Calculated properties

Methoxo(methyl)bis(methylcyclopentadienyl)hafnium adsorbed on amorphous Al2O3 with 7.2 OH/nm² (A = 2.22 nm², P = 10 Pa) was studied in transition-state theory on rev-vdW-DF2//r2SCAN+rVV10 (remark: not checked against measurements; includes a rearrangement of the surface; one patch of a glass that a learned potential made; the slab has a lower form), where its log10 θeq of the intact molecule at 250 °C, neglecting reactions equals -8.8.

Within transition-state theory on optB88-vdW//r2SCAN+rVV10, (cyclopentadienyl)tris(dimethylamido)hafnium adsorbed on a full inhibitor layer of C6H6 (bound by C6H6 → C6H5* + ½ H2; 2.7 per nm²) on bare W(110) (1.48 nm² cell, gas at 10 Pa) (remark: not checked against measurements; with estimated vibrations) is found to have a log10 θeq of the intact molecule at 250 °C, neglecting reactions of -6.0.